First-principles data

- TiNbIrPtB5 in P-3m1, #164, no spin: r²SCAN E_form -0.62 eV/atom
- Mg4As2Te in P6_3/mmc, #194: HSE06+D3 E_form -0.83 eV/atom
- CaCe2NdAl3SiO12 in C2/c: r2SCAN+U E_form -3.56 eV/atom
- CsMg4Ga4AlTe12 in P1: r²SCAN E_form -0.76 eV/atom
- Ca3VO4 in R-3m: r2SCAN+U E_form -2.99 eV/atom
- h-BaTiO3: r²SCAN E_form -3.41 eV/atom; vs expt.: BaTiO3 (P4mm): formation enthalpy = -394.8 kcal/mol
- VMoC in Pna2_1, #33: r²SCAN E_form -0.38 eV/atom
- Lu2Zr2O7 in P-1, #2, no spin: r²SCAN E_form -3.72 eV/atom